Computed values

Ga2AlN3 in Imm2, (100) facet, 7.9 Å film; DFT (PBEsol); surface energy 2.1 J/m²
corundum-type In2O3 in R-3c, (0001) surface, 9.8 Å film; DFT (PBE); calculated band gap 1.3 eV; vs experiment: bulk In2O3 (corundum (α), R-3c): optical gap 3.7 eV
aluminium oxide (Al2O3) in R-3, neutral Al monovacancy (VAl) (site 3 of 3), 40-atom cell, Al-rich; r2SCAN meta-GGA; formation energy 11.8 eV
Cu2Zn3Ca in Cmmm; DFT (PBEsol) (remark: doubtful); energy of mixing from CaCu5 and CaZn5 in the P6/mmm structure -29.66 meV/atom